Calculated properties

1. hydrogen-containing Σ = 3 (112)[1-10] symmetrical tilt boundary in face-centred cubic Ir, interstitial solute, N/A = 2.76 nm⁻²: PBEsol + Landauer transport (remark: the same calculation in r2SCAN missed its lab check on pure metals' clean boundaries; may not be converged; the boundary changed form in its last relaxation) ΔRA relative to the clean boundary -0.031 fΩ m², specific resistance 0.532 fΩ m², mean electron reflection probability 51.7 %, Landauer conductance per unit area 0.9718 ×10¹⁵ S/m²
2. carbon-containing Σ = 3 (110) twist boundary in body-centred cubic W, interstitial solute, N/A = 4.69 nm⁻²: r2SCAN + Landauer transport (remark: this method missed its lab check on pure metals' clean boundaries; the functionals differ widely on the added resistance; may not be converged) ΔRA relative to the clean boundary -0.14 fΩ m², specific resistance 1.37 fΩ m², mean electron reflection probability 52.4 %, Landauer conductance per unit area 0.3824 ×10¹⁵ S/m²
3. Ti solute at the Σ17(410)[001] STGB in fcc Cu, substitutional (Cu replaced), solute loading 3.79 atoms per nm²: LAK + Landauer transport (remark: the same calculation in r2SCAN missed its lab check on pure metals' clean boundaries; may not be converged) ΔRA relative to the clean boundary 0.286 fΩ m², specific resistance 0.419 fΩ m², mean electron reflection probability 32.2 %, Landauer conductance per unit area 0.7678 ×10¹⁵ S/m²